Calculated properties

We ran PET-OMat-S (machine-learned potential) on ZrTiSi (space group Fmmm) and found that its modulus of rigidity (Hill average) is 87.32 GPa, its Young's modulus (Voigt–Reuss–Hill average) is 212.8 GPa, its Poisson's ratio (Voigt–Reuss–Hill average) is 0.218, its longitudinal wave speed cL in a polycrystal is 6.778 km/s, its polycrystalline shear wave velocity is 4.069 km/s and its Debye temperature (elastic) is 515.7 K.